| crystal | system | method | remark | Zn 2p3/2 core-level binding energy (CLBE, from the surface's pre-adsorption vacuum level, aligned to one measured peak) [eV] |
|---|---|---|---|---|
| hydroxylated wurtzite ZnO(0001), with 5.6 bridging OH per nm² | surface Zn atom (bonded to 3 O, and to Cl of the adsorbate; 1.4 Å below the adsorbate-free surface's top heavy atom; Zn-O 1.92 to 1.96 Å, Zn-adsorbate Cl 2.41 Å) beside intact adsorbed HfCl4, coverage 0.92 per nm² | r²SCAN ΔSCF on r²SCAN+rVV10 geometries | its lab check passed, but had no case like this; the slab has an unscreened polarization field; the slab's own field lowers the top's lines by roughly 0.2 eV against the substrate's; its calibration, in a metal, may not carry over; a bond of the surface opens | 1024.50 |